DFT results

Calculations on K3GeSe3 in C2/m (-3.6% biaxial strain in the (010) plane) with r2SCAN meta-GGA yield an energy relative to the unstrained cell of 12.62 meV/atom and a mean in-plane stress, positive in tension of -1.885 GPa. Calculations on delafossite LaCuO2 in R-3m (uniaxially strained by +1% along [11-20]) with r2SCAN meta-GGA yield an energy relative to the unstrained cell of 0.666 meV/atom and a uniaxial stress, positive in tension of 1.179 GPa. Calculations on CsCl-type NiAl (under +4.5% shear between [001] and [110]) with PET-OMAD-S (machine-learned potential) yield an energy relative to the unstrained cell of 8.386 meV/atom and a shear stress of 5.123 GPa. Calculations on the calcium sulfide CaS in P63/mmc (uniaxially strained by -1% along [11-20]) with BEEF-vdW yield an energy relative to the unstrained cell of 0.715 meV/atom and a uniaxial stress, positive in tension of -0.883 GPa. Calculations on BaMgPH in P63mc ((0001) biaxial strain, ε = -3%) with r2SCAN+D3(BJ) yield an energy relative to the unstrained cell of 14.94 meV/atom and a mean in-plane stress, positive in tension of -3.571 GPa. Calculations on CuAu-type CuInS2 ((001) biaxial strain, ε = -1%) with DFT-LDA yield an energy relative to the unstrained cell of 1.101 meV/atom and a mean in-plane stress, positive in tension of -0.872 GPa. Calculations on L10 CoPt (uniaxially strained by -1.2% along [110]) with MEAM (force field) yield an energy relative to the unstrained cell of 0.876 meV/atom and a uniaxial stress, positive in tension of -1.717 GPa. With rVV10, we obtain for InGaO3 in Cmc21 (+1.5% uniaxial strain along [100]) an energy relative to the unstrained cell of 1.476 meV/atom and a uniaxial stress, positive in tension of 2.396 GPa. Calculations on stibnite Sb2S3 in Pnma ((001) biaxial strain, ε = +4.5%) with PET-OMat-S+D3(BJ) (machine-learned potential) yield an energy relative to the unstrained cell of 16.86 meV/atom and a mean in-plane stress, positive in tension of 2.381 GPa. Calculations on Lu2PdAg intermetallic in P4/mmm (uniaxially strained by +1.5% along [110]) with MACE-MPA-0 (machine-learned potential) yield an energy relative to the unstrained cell of 1.297 meV/atom and a uniaxial stress, positive in tension of 1.295 GPa. With r2SCAN meta-GGA, we obtain for Si4C3Ge in Pmm2 ((001) biaxial strain, ε = +1%) (remark: doubtful) an energy relative to the unstrained cell of 2.440 meV/atom. Calculations on the magnesium zinc sulfide MgZnS2 in R3m (-4.5% (0001) biaxial strain, out-of-plane dimension fixed) with DFT (PBEsol) yield an energy relative to the unstrained cell of 47.23 meV/atom and a mean in-plane stress, positive in tension of -8.440 GPa. With PET-MAD-S 1.6 (machine-learned potential), we obtain for In2BP3 in I-4m2 ((001) biaxial strain, ε = -1%) an energy relative to the unstrained cell of 1.674 meV/atom and a mean in-plane stress, positive in tension of -1.338 GPa. Calculations on Ba4PI4Br in C2/m ((100) biaxial strain, ε = +1.6%) with r2SCAN meta-GGA yield an energy relative to the unstrained cell of 2.756 meV/atom and a mean in-plane stress, positive in tension of 0.569 GPa. Calculations on ZrGa2 intermetallic in P6/mmm (under +3% shear between [0001] and [11-20]) with MACE-MPA-0 (machine-learned potential) yield an energy relative to the unstrained cell of 5.211 meV/atom and a shear stress of 3.166 GPa. With rVV10, we obtain for Mg2Al2Te4Se in P-3m1 (uniaxially strained by -0.5% along [1-100]) an energy relative to the unstrained cell of 0.127 meV/atom and a uniaxial stress, positive in tension of -0.277 GPa. Calculations on TaNbMo8 in Cmmm (-1% biaxial strain in the (001) plane) with MACE-MPA-0 (machine-learned potential) yield an energy relative to the unstrained cell of 4.375 meV/atom and a mean in-plane stress, positive in tension of -4.423 GPa. With HISS, we obtain for Ge5Si2C in P3m1 (uniaxially strained by +1.5% along [11-20]) an energy relative to the unstrained cell of 2.145 meV/atom and a uniaxial stress, positive in tension of 2.433 GPa. Calculations on Ba4Se3Te in I4/mmm (uniaxially strained by +1% along [110]) with WC yield an energy relative to the unstrained cell of 0.439 meV/atom and a uniaxial stress, positive in tension of 0.435 GPa. With DFT (PBEsol), we obtain for the titanium iridium cobalt germanide TiIrCoGe in I-4m2 (uniaxial [001] strain of +2%, laterally clamped) an energy relative to the unstrained cell of 5.824 meV/atom and a uniaxial stress, positive in tension of 7.027 GPa. Calculations on InAlMo2O8 in P-3m1 (+1% biaxial strain in the (0001) plane) with DFT (PBEsol) yield an energy relative to the unstrained cell of 1.650 meV/atom and a mean in-plane stress, positive in tension of 1.637 GPa. Calculations on the zinc mercury tungsten oxide Zn3HgW2O8 in P1 (uniaxial [001] strain of +2.4%, laterally clamped) with PET-MAD-S 1.6 (machine-learned potential) yield an energy relative to the unstrained cell of 1.997 meV/atom and a uniaxial stress, positive in tension of 1.784 GPa. With SevenNet-l3i5+D3(BJ) (machine-learned potential), we obtain for the yttrium lutetium aluminum oxide Y2LuAlO6 in R-3 ((10-10) biaxial strain, ε = -1%) an energy relative to the unstrained cell of 1.972 meV/atom and a mean in-plane stress, positive in tension of -2.648 GPa. With mBEEF, we obtain for Cs2AgBiCl6 double perovskite in Fm-3m (-2.4% biaxial strain in the (001) plane) an energy relative to the unstrained cell of 4.868 meV/atom and a mean in-plane stress, positive in tension of -1.015 GPa. Calculations on chalcopyrite ZnSnAs2 ((001) biaxial strain, ε = +1%) with optPBE-vdW yield an energy relative to the unstrained cell of 1.140 meV/atom and a mean in-plane stress, positive in tension of 0.731 GPa. Calculations on wurtzite MgSe (uniaxially strained by +0.75% along [1-100]) with DFT-LDA yield an energy relative to the unstrained cell of 0.163 meV/atom and a uniaxial stress, positive in tension of 0.323 GPa. Calculations on HfZrSi2O8 in I-4 ((001) biaxial strain, ε = -2.4%) with PET-OMat-S (machine-learned potential) yield an energy relative to the unstrained cell of 18.09 meV/atom and a mean in-plane stress, positive in tension of -12.35 GPa. Calculations on Ga2S2Se in Cc (-3% (001) biaxial strain, out-of-plane dimension fixed) with rSCAN yield an energy relative to the unstrained cell of 12.92 meV/atom and a mean in-plane stress, positive in tension of -2.989 GPa. With DFT (PBEsol), we obtain for Al3BP3As in Pmm2 (+1% biaxial strain in the (001) plane) an energy relative to the unstrained cell of 1.666 meV/atom and a mean in-plane stress, positive in tension of 1.450 GPa. Calculations on AgBC4N4 in P-43m (uniaxially strained by +0.75% along [111]) with DFT-LDA yield an energy relative to the unstrained cell of 0.043 meV/atom and a uniaxial stress, positive in tension of 0.100 GPa. With rVV10, we obtain for the molybdenum nitride MoN2 in P-6m2 ((0001) biaxial strain, ε = -3%) an energy relative to the unstrained cell of 35.44 meV/atom and a mean in-plane stress, positive in tension of -20.07 GPa. With r2SCAN meta-GGA, we obtain for TlAsF6 in R-3 ((11-20) biaxial strain, ε = -3%) an energy relative to the unstrained cell of 4.294 meV/atom and a mean in-plane stress, positive in tension of -1.659 GPa.